{"formula": "clean C54 TiSi2(001) surface", "case": "O atom (bonded to C, and to Ti of the surface) of intact adsorbed Mo(CO)6, coverage 0.64 per nm²", "xc": "RPBE ΔSCF on r2SCAN+rVV10 geometries", "remark": "not checked against measurements; the thin slab distorts; the surface is metastable, as it has a lower form; at best metastable, as a reacted form is lower", "O 1s XPS chemical shift (work function of the adsorbate-free surface added) from O bound to C in gas-phase molybdenum hexacarbonyl [eV]": -3.62}
{"formula": "amorphous In-Zn oxide (In:Zn = 5:1)", "case": "O atom (neighbours In at 2.08 Å (which has 6 O), In at 2.09 Å (5 O), In at 2.17 Å (5 O); 2.35 Å from the defect) at interstitial H (charge -1; as H on metal; nearest metals Zn at 1.7 Å, In at 1.9 Å, In at 2.3 Å, In at 3.1 Å and In at 3.4 Å)", "xc": "LAK ΔSCF on r2SCAN geometries", "remark": "not checked against measurements; a learned potential made the glass; usually not the lowest form at this charge; without the cell's charged background, about 0.2 eV higher per unit of positive charge", "O 1s core-level shift (CLS) from the mean O binding energy in the pristine film [eV]": -0.48}
{"formula": "amorphous Al2O3 on an amorphous InGaZn4O7 substrate", "case": "O atom (bonded to 1 Al at 1.72 Å and 2 Zn at 1.89 to 1.90 Å; bonded to the added Zn; 0.3 Å into the amorphous InGaZn4O7 from the interface) at Zn on Al's site (charge -1; 0.2 Å into the amorphous InGaZn4O7 from the interface) in a stack", "xc": "r2SCAN ΔSCF on HSE06 geometries", "remark": "atoms' shifts narrowly missed their lab check; one small model of the interface", "O 1s core-level shift (CLS) referenced to the same atom in the defect-free cell [eV]": -0.96}
{"formula": "amorphous InGaO_x (In/Ga = 1/2)", "case": "O atom (neighbours Ga at 1.91 Å (which has 4 O), Ga at 2.04 Å (5 O), In at 2.20 Å (6 O); 3.63 Å from the defect) at interstitial H (charge -1; as H on metal; nearest metals Ga at 1.7 Å, In at 2.1 Å, Ga at 2.5 Å, Ga at 3.1 Å and Ga at 3.4 Å)", "xc": "LAK ΔSCF on r2SCAN geometries", "remark": "not checked against measurements; a learned potential made the glass; usually not the lowest form at this charge; without the cell's charged background, about 0.2 eV higher per unit of positive charge", "O 1s core-level shift (CLS) from the mean O binding energy in the pristine film [eV]": -0.85}
{"formula": "Al2O3 on the cation-terminated In0.5Ga0.5As(001) surface", "case": "O atom (bonded to 1 Ga at 1.83 Å, 1 Al at 1.86 Å and 1 In at 2.24 Å; 1.8 Å from the defect's centre; 0.4 Å into the amorphous Al2O3 from the interface) at a Ga dangling bond (backed by two As and one O) (charge +1; 0.8 Å into the In0.5Ga0.5As from the interface) in a stack", "xc": "PBEsol ΔSCF on HSE06 geometries", "remark": "atoms' shifts narrowly missed their lab check; one small model of the interface; the alloy is an ordered stand-in", "O 1s core-electron binding energy shift (ΔCEBE), zeroed at the interior average of the amorphous Al2O3 film without the defect [eV]": -0.26, "O 1s ΔBE (initial-state part, ref. mean BE inside a-Al2O3 without the defect) [eV]": 1.29, "total minus initial-state O 1s BE shift, both measured from the mean line inside the amorphous Al2O3 with the defect absent [eV]": -1.55}
{"formula": "amorphous HfO2 on an amorphous InGa3Zn2O8 substrate", "case": "O atom (bonded to 1 H at 0.96 Å, 1 Ga at 1.86 Å and 1 Zn at 2.02 Å; bonded to the added H; 0.4 Å into the amorphous InGa3Zn2O8 from the interface) at Si on Ga's site with added H (charge +2; 1.8 Å into the amorphous InGa3Zn2O8 from the interface) in a stack", "xc": "PBEsol ΔSCF on HSE06 geometries", "remark": "atoms' shifts narrowly missed their lab check; one small model of the interface; includes a wider rearrangement of the stack", "O 1s core-level shift (CLS) referenced to the same atom in the defect-free cell [eV]": 2.53, "initial-state contribution to the O 1s core-level shift relative to the same atom without the defect [eV]": 1.77, "screening part of the defect-induced O 1s core-level shift (same atom, with vs. without the defect) [eV]": 0.76}
{"formula": "clean InP(110) surface", "case": "O atom (bonded to 2 H, and to In of the surface) of intact adsorbed H2O, coverage 0.68 per nm²", "xc": "PBEsol ΔSCF on r2SCAN+rVV10 geometries", "remark": "not checked against measurements", "O 1s binding energy shift relative to O bonded to 2 H in gas-phase H2O [eV]": -1.77}
{"formula": "amorphous Ga-Zn oxide (Ga:Zn = 2:1)", "case": "O atom (of a hydroxyl; neighbours Ga at 1.93 Å (which has 5 O), Zn at 2.08 Å (5 O), Zn at 2.16 Å (5 O); H at 0.973 Å; 0.97 Å from the defect) at interstitial H (charge +1; as a hydroxyl; nearest metals Zn at 2.4 Å, Ga at 2.4 Å, Ga at 2.5 Å, Zn at 2.6 Å and Ga at 2.7 Å)", "xc": "LAK ΔSCF on r2SCAN geometries", "remark": "a learned potential made the glass; without the cell's charged background, about 0.2 eV higher per unit of positive charge", "O 1s core-level shift (CLS) from the mean O binding energy in the pristine film [eV]": 1.42}
{"formula": "amorphous Al2O3 on β-Ga2O3(-201)", "case": "O atom (bonded to 3 Al at 1.77 to 1.92 Å; 3.2 Å from the defect's centre; 3.2 Å into the amorphous Al2O3 from the interface) at an O vacancy with added H (charge +1; 0.9 Å into the amorphous Al2O3 from the interface) in a stack", "xc": "PBEsol ΔSCF on HSE06 geometries", "remark": "atoms' shifts narrowly missed their lab check; one small model of the interface; the glass has partly ordered; includes this model's interface dipole", "total O 1s core-level shift referenced to the mean line of defect-free β-Ga2O3 [eV]": 0.53, "initial-state part of the O 1s shift (relative to the mean line inside the β-Ga2O3 without the defect) [eV]": -0.27, "final-state (screening) part of the O 1s shift (relative to the mean line inside the β-Ga2O3 without the defect) [eV]": 0.80}
{"formula": "Ru(0001), with a quarter layer of O in hcp hollows (2×2)", "case": "O atom (bonded to C; one of 3 alike) of intact adsorbed Cr(CO)6, coverage 0.99 per nm²", "xc": "PBEsol ΔSCF on r2SCAN+rVV10 geometries", "remark": "not checked against measurements; at best metastable, as a reacted form is lower", "O 1s binding energy shift relative to O bonded to C in gas-phase Cr(CO)6 (work function of the adsorbate-free surface added) [eV]": -1.67}
{"formula": "amorphous indium gallium zinc oxide with an atomic ratio of In:Ga:Zn = 2:3:1", "case": "O atom (neighbours Ga at 1.82 Å (which has 4 O), Ga at 1.86 Å (4 O), Zn at 1.91 Å (3 O); 3.62 Å from the defect) at an O vacancy (charge 0; the missing O was bonded to 2 Ga and 1 Zn; nearest metals Ga at 0.9 Å, Ga at 2.0 Å, Zn at 2.2 Å, Zn at 2.9 Å and Ga at 3.2 Å)", "xc": "r2SCAN ΔSCF", "remark": "not checked against measurements; a learned potential made the glass; includes a lasting rearrangement of the glass", "O 1s core-level shift (CLS) from the mean O binding energy in the pristine film [eV]": 0.76}
{"formula": "amorphous form of In2O3", "case": "O atom (neighbours In at 2.07 Å (which has 4 O), In at 2.14 Å (5 O), In at 2.19 Å (6 O), In at 2.25 Å (5 O); 2.76 Å from the defect) at interstitial H (charge -1; as H on metal; nearest metals In at 1.9 Å, In at 2.8 Å, In at 2.8 Å, In at 3.1 Å and In at 3.5 Å)", "xc": "r2SCAN ΔSCF", "remark": "not checked against measurements; a learned potential made the glass; usually not the lowest form at this charge; without the cell's charged background, about 0.2 eV higher per unit of positive charge", "O 1s core-level shift (CLS) from the mean O binding energy in the pristine film [eV]": 0.35}
{"formula": "amorphous GaZnO_x (Ga/Zn = 5/1)", "case": "O atom (neighbours Ga at 1.84 Å (which has 4 O), Ga at 1.89 Å (5 O), Zn at 2.02 Å (5 O)), defect-free, quenched sample 8", "xc": "LAK ΔSCF on r2SCAN geometries", "remark": "not checked against measurements; a learned potential made the glass", "O 1s core-level shift (CLS) from the mean O binding energy in the pristine film [eV]": -0.13}
{"formula": "amorphous indium gallium zinc oxide with an atomic ratio of In:Ga:Zn = 1:4:1", "case": "O atom (neighbours Ga at 1.80 Å (which has 4 O), Ga at 1.83 Å (4 O); 2.56 Å from the defect) at interstitial H (charge -1; as H on metal; nearest metals Ga at 1.7 Å, Zn at 1.9 Å, Ga at 2.5 Å, Ga at 2.6 Å and Ga at 3.2 Å)", "xc": "LAK ΔSCF on r2SCAN geometries", "remark": "not checked against measurements; a learned potential made the glass; usually not the lowest form at this charge; without the cell's charged background, about 0.2 eV higher per unit of positive charge", "O 1s core-level shift (CLS) from the mean O binding energy in the pristine film [eV]": -0.69}
{"formula": "amorphous Al2O3 on an amorphous In3GaZn2O8 substrate", "case": "O atom (bonded to 2 Zn at 1.92 to 2.20 Å and 2 In at 2.19 Å; 2.5 Å from the defect's centre; 3.2 Å into the amorphous In3GaZn2O8 from the interface) at an O vacancy (charge +2; 5.2 Å into the amorphous In3GaZn2O8 from the interface) in a stack", "xc": "PBEsol ΔSCF on HSE06 geometries", "remark": "atoms' shifts narrowly missed their lab check; one small model of the interface; includes a wider rearrangement of the stack", "O 1s core-level shift (CLS) referenced to the same atom in the defect-free cell [eV]": 0.63, "initial-state contribution to the O 1s core-level shift relative to the same atom without the defect [eV]": 0.70, "screening part of the defect-induced O 1s core-level shift (same atom, with vs. without the defect) [eV]": -0.07}
{"formula": "m-hafnium(IV) oxide", "case": "O-site S next to Hf-site Lu, charge +1, on the O site with 3 Hf at 2.04 to 2.14 Å, atom: O with 1 S at 1.72 Å, 2 Hf at 2.14 to 2.49 Å and 1 Lu at 2.21 Å, 1.7 Å from the defect", "xc": "PBEsol ΔSCF on r2SCAN geometries", "remark": "such values missed their lab check", "ΔEB(O 1s) relative to the same site in the perfect lattice [eV]": 1.91, "O 1s core-level binding energy shift relative to the average over O sites in the perfect crystal [eV]": 1.67}